Calculated properties

MoSSe (P3m1, trigonal), sheet, 2 monolayers by HSE => calculated minimum vertical band gap 2.213 eV
zinc-blende SnGe, (110) face, d_slab = 11.0 Å, hydrogen termination by DFT-LDA => calculated minimum vertical band gap 0.198 eV
HgZnS2 (P3m1) by HSE06@PBE => calculated minimum vertical band gap 1.304 eV
wurtzite SiGe, (11-20) face, d_slab = 9.9 Å, hydrogen termination by r²SCAN => calculated minimum vertical band gap 2.014 eV